Calculations on a surface W atom (bonded to 10 W, and to 2 C of the adsorbate; level with the adsorbate-free surface's top heavy atom; one of 2 alike) beside intact adsorbed HfCp(NMe2)3 on pristine tungsten (110) substrate (at a coverage of 0.88/nm²) with RPBE ΔSCF on r2SCAN+rVV10 geometries (remark: its lab check passed, but had no case like this; partly dissociated, with a bond stretched by over 18%) yield a W 4f7/2 core-level binding energy relative to E_F (calibrated against one experimental peak) of 31.02 eV and a W 4f7/2 chemical shift referenced to the substrate's own W 4f7/2 line of -0.37 eV.

Calculations on a W atom (bonded to 6 Cl, and to O of the surface) of intact adsorbed WCl6 on OH-terminated amorphous HfO2 (6.7 OH nm⁻²) (at a coverage of 0.84/nm²) with r2SCAN ΔSCF on r2SCAN+rVV10 geometries (remark: its lab check passed, but had no case like this; one small patch, and a learned potential made the glass; its calibration, in a metal, may not carry over; at best metastable, as a reacted form is lower; a bond of the surface opens; less sure, as electrons probably drifted into a level that the hole pulls down; less sure for a transition metal in a compound) yield a binding energy E_b of the tungsten 4f7/2 level with respect to the vacuum level of the surface without adsorbates (calibrated to one measured line) of 40.03 eV.

Calculations on a W atom (bonded to 1 H at 1.87 Å and 10 W at 2.61 to 3.27 Å; bonded to the added H; in the electrode's outer plane) at H on O's site (1.8 Å into the monoclinic HfO2(010) from the electrode's outer plane) in a stack of monoclinic HfO2(010) between W(110) electrodes with 5.6 more O per nm² with LAK ΔSCF on r2SCAN geometries (remark: atoms' shifts narrowly missed their lab check; one small model of the interface; includes a wider rearrangement of the stack) yield a Fermi-level-referenced W 4f7/2 binding energy (calibrated with one measured line) of 30.75 eV and a W 4f core-level shift relative to the mean binding energy inside the defect-free electrode of -0.41 eV.

With HSE06 ΔSCF on r2SCAN+rVV10 geometries, we obtain for a W atom (in C6O5W; bonded to 6 C, and to Al of the surface) of reacted W(CO)6 (split into C6O5W (on Al and N) and O (on Al)) on AlN(10-10) (clean surface) (at a coverage of 1.08/nm²) (remark: its lab check passed, but had no case like this; its calibration, in a metal, may not carry over; other products may be lower; less sure for a transition metal in a compound) a binding energy E_b of the tungsten 4f7/2 level with respect to the vacuum level of the surface without adsorbates (calibrated to one measured line) of 36.47 eV.